Calculated properties

## GaN (gallium mononitride), Al(Ga)-Be(i) associate, charge +2, Cs symmetry, local vibrational mode: the highest of 10 found about its light atoms
RPBE at r²SCAN's lattice results
remark: further local modes may be missing
wave number within the harmonic approximation: 854 cm⁻¹